Calculated properties

| crystal | symmetry | case | method | remark | result |
|---|---|---|---|---|---|
| gas-phase reaction BH2(OtBu) → BH2(OH) + Me2C=CH2 | - | - | ωB97M-V//PBE0-D3(BJ) | not checked against measurements | ΔH_298K for the reaction 65.0 kJ/mol; reaction Gibbs free energy at 298 K and 1 bar 13 kJ/mol; reaction Gibbs free energy at 500 K and 1 bar -22 kJ/mol; reaction Gibbs free energy at 700 K and 1 bar -56 kJ/mol |
| gas-phase ion-pair formation e⁻ + In(NMe3) → In⁻ + NMe3⁺ + e⁻ | - | - | B2GP-PLYP-D3(BJ)//ωB97X-D3(BJ) | not checked against measurements; an atom's spin-orbit lowering may be too small | thermochemical threshold at 0 K 7.93 eV |
| hydroxylated α-cristobalite SiO2(101) (single silanols, 4.9 OH/nm²) | - | band of the Hf-Cl stretch of Cl bonded to Hf (2 modes per cell) at the reacting site after the step O-HfCl3* + H2S → O-HfCl2(SH)* + HCl (earlier: HfCl4 binds at O-H and loses Cl as HCl), computational cell 1.6 nm² in area | DFT-PBEsol | not checked against measurements; the product may have lower forms; less sure, as it couples to atoms that were held; rough, from few k-points | in-plane infrared intensity Ix + Iy per cell 150 km/mol |
| bare NiAl(110) | - | surface Al atom (bonded to 6 Ni and 4 Al, and to Zn of the adsorbate; level with the adsorbate-free surface's top heavy atom; one of 2 alike) beside intact adsorbed ZnMe2, coverage 1.08 per nm² | RPBE ΔSCF on r²SCAN+rVV10 geometries | its lab check passed, but had no case like this; its calibration, in a metal, may not carry over; at best metastable, as a reacted form is lower | aluminum 2p3/2 electron binding energy below the Fermi level after calibration against a single experimental peak 72.47 eV |
| Al3Sc | Pm-3m | Cr on Sc's site | RPBE on r²SCAN geometries | not checked against measurements | solution energy of Cr relative to bulk Cr and bulk Sc 1.94 eV |
| (10-12)[1-210] symmetric tilt grain boundary in AlB2-type TiB2 | - | - | DFT-r2SCAN | - | shortest B-B contact 1.68 Å; nearest-neighbor B-Ti distance (shortest) 2.21 Å; shortest Ti-Ti contact 2.78 Å |
| gaseous SiF3(OSiMe3) | - | name: trifluoro(trimethylsiloxy)silane | ωB97M-V without VV10//ωB97X-D3(BJ) | not checked against measurements | static electronic polarizability (αxx + αyy + αzz)/3 12.7 Å³ |
| bare tungsten(110) | - | reaction Hf(NMe2)4 → Hf(NMe2)3* + NMe2* (Hf(NMe2)4 = tetrakis(dimethylamido)hafnium) at a full inhibitor layer of N,N-dimethylaniline (bound by PhNMe2 → C8H10N* + ½ H2; 2.0 per nm²), surface cell area 1.48 nm², p = 10 Pa | transition-state theory on rev-vdW-DF2//r²SCAN+rVV10 | not checked against measurements; from a constrained structure, not a true saddle; with estimated vibrations | base-10 logarithm of the unimolecular rate constant from the adsorbed state in s⁻¹ at 250 °C -19.8 |
| hexagonal Co | No. 194 | unsupported Ø 0.46 nm nanowire with [2-1-10] axial orientation, made, periodic cell of 4 atoms, current parallel to the wire, at 300 K | DFT-PBEsol | not checked against measurements | conductance in the ballistic limit (Fermi energy shifted by -0.2 eV) 3.58 G₀; conductance in the ballistic limit (Fermi energy shifted by -0.1 eV) 4.01 G₀; conductance in the ballistic limit (Fermi energy shifted by +0.1 eV) 3.91 G₀; conductance in the ballistic limit (Fermi energy shifted by +0.2 eV) 3.05 G₀ |
| 4H-SiC | - | iron replacing silicon, 4H polytype, charge +1, spin 3/2, on the hexagonal site of Si, about C3v symmetry, nucleus: C with 3 Si at 1.87 to 1.88 Å and 1 Fe at 1.94 Å, 1.94 Å from the atom with the most spin | r²SCAN on HSE06 geometries | the ground state is unsure | N↑ − N↓ in the atom's Voronoi cell 0.179 electrons |
| bare Pt(111) slab | - | one impact of a neutral 6.8 eV Xe atom, θi = 45° from the normal, impact parameters b1 = 0.70 Å and b2 = 1.57 Å (both top-layer Pt), Ts = 0 K | r²SCAN molecular dynamics | one trajectory, not a mean | final kinetic energy of the remaining atoms after 378 fs 1.81 eV; final ΔE_pot (t = 378 fs) 1.05 eV; energy lost to the surrounding solid (modeled as damping) by the end of the simulation at 378 fs 0.63 eV |
| bare Mo(110) | - | ordered monolayer of the sulfonic acid C12H26O3S (R-SO3H → RSO3* + ½ H2, R = dodecyl), 4.09 molecules per nm², 2 per cell | optB88-vdW on rev-vdW-DF2 geometries | this kind of calculation missed its lab check; such changes were mostly too negative; noisy by about 0.05 eV | Φ_coated − Φ_uncoated -2.85 eV |
| B2H6 adsorbed on the fluorinated wurtzite ZnO(10-10) surface with a surface F density of 11.9 nm⁻² | - | coverage 0.75 per nm², reacted: 1 of its B on 1 O, 1 of its H on 1 Zn, rearranged, and in the adsorbate 1 B-H bond opened, and in the surface 1 Zn-O bond opened and 1 Zn-O bond formed | HSE06-D3//r²SCAN+rVV10 | not checked against measurements; the surface is metastable, as it has a lower form; other products may be lower | adsorption energy of the reacted state relative to the gas-phase molecule (negative if exothermic) -0.37 eV |
| Ag⁺ + NH3 + 2e⁻ product channel in the electron ionization of gas-phase Ag(NH3) | - | - | ωB97M-V//ωB97X-D3(BJ) | not checked against measurements | thermochemical threshold at 0 K 7.50 eV |
| aqueous cleavage of the Si-O bond of SiF3-OSO2OH (a cluster model of SiO2 in sulfuric acid) by water | - | +3 explicit H2O, pure H2O, associative | ωB97M-V/C-PCM//B3LYP-D4 | this method missed its lab check | ΔGRC relative to isolated reactants (T = 25 °C) -39.1 kJ/mol; Gibbs free energy of the first transition state (Si-O bond formation) relative to the separated reactants at 25 °C -24.5 kJ/mol; relative Gibbs energy of intermediate 1 (adduct, 25 °C, separated reactants = 0) -27.6 kJ/mol; Gibbs energy ΔG of transition state 2 (transfer of hydrogen) relative to the infinitely separated reactants at 25 °C -13.4 kJ/mol; free energy of intermediate 2 (an adduct) with respect to the isolated reactants at 25 °C -54.6 kJ/mol; Gibbs free energy change from the isolated reactants to transition state 3 (silicon–oxygen bond scission) at 25 °C -36.2 kJ/mol |
| water-solvated cation NH3OH⁺ | - | singlet, protonated at O on N and amine N; ligand, in any protonation state: hydroxylamine | ωB97M-V/SMD//B3LYP-D4 with no outer waters | - | intrinsic atomic orbital (IAO) charge of the most negative donor atom -0.45 e; intrinsic atomic orbital (IAO) charge of the most positive hydrogen 0.448 e |
| aqueous GeCl(OH)2-OGeH3 + HF reaction (Ge–O cleavage, GeO2 cluster model) | - | explicit solvation by 3 further H2O, 1 mol dm⁻³ etchant, by an associative mechanism | r²SCAN-D4/SMD//B3LYP-D4 | this method missed its lab check | ΔG‡ at 25 °C (maximum rise in G from the reactants or any prior minimum) 30.5 kJ/mol; per-bond log10 TST rate (rate in s⁻¹) for 1 M etchant at T = 25 °C 7.5 |
| Cl_O in a-InGaZnO4 (cooling rate 270 K/ps) | - | O site originally coordinated by three Zn (1.89, 1.95, 2.10 Å) and one In (2.17 Å), EF at the CBM, referenced to ½Cl2 and ½O2 | HSE06 (relaxed in HSE06) | a learned potential made the glass; not checked against measurements; one site in one model; includes a lasting rearrangement of the glass | defect formation energy, q = +1 0.85 eV; defect formation energy, q = -1 1.47 eV |
| pyridine adsorbed on amorphous Si3N4 with 4.3 NH2 and 4.3 NH per nm² | - | coverage 0.86 per nm², intact | r²SCAN+rVV10 | one small patch, and a learned potential made the glass; the surface is metastable, as it has a lower form | shortest bond from adsorbate N to surface Si 2.17 Å |
| missing O atom near the interface of amorphous HfO2 with amorphous InGaZnO4 | - | d = 0.1 Å from interface 2 into a-InGaZnO4, first shell 2 Hf / 1 In / 1 Zn | HISS | one site in one model; shallow levels aren't counted; a nearby site is lower; a lower state of another sort isn't counted; a lower structure may be missing | stable charge q between the valence and conduction band edges of a-InGaZnO4 2 e |
| an isolated pair of neutral Na and Se atoms | - | lowest electronic state found, head-on collision, by centre-of-mass energy | scalar-relativistic CCSD(T) | not checked against measurements | distance of closest approach at 1 eV 1.846 Å; distance of closest approach at 3 eV 1.712 Å; distance of closest approach at 10 eV 1.463 Å; distance of closest approach at 30 eV 1.170 Å; distance of closest approach at 100 eV 0.890 Å; distance of closest approach at 300 eV 0.676 Å |
| hexagonal NbN | No. 187 | tungsten replacing niobium | DFT-r2SCAN | - | Bader charge on W 1.42 e; atomic magnetic moment of tungsten 0.0 Bohr magnetons; trace of the relaxation volume tensor -1.5 Å³; shortest W-N interatomic distance 2.19 Å |
| tetragonal Al3Ti | No. 139 | F substituting for Al in an off-center position, Al(4d) site in the D0_22 phase | RPBE | not checked against measurements | relative formation energy of F (most stable site = 0) under extreme Al-rich conditions, at which a native defect forms at no energy cost 2.17 eV; relative formation energy of F (most stable site = 0) under extreme Ti-rich conditions, at which a native defect forms at no energy cost 0.41 eV; formation energy relative to the most stable F site, at the midpoint of the chemical potential range 0.98 eV |
| Cl⁺ elimination from AlCl(OSiH3)⁺ in vacuum to yield Al(OSiH3) | - | - | ωB97M-V//ωB97X-D3(BJ) | not checked against measurements | 0 K dissociation energy 8.44 eV |